Computed values

compound, symmetry, functional, electron effective mass [electron masses]
triclinic ordered Zn0.5Cd0.5Al0.5Ga1.5O4, P-1, DFT-r2SCAN, 0.26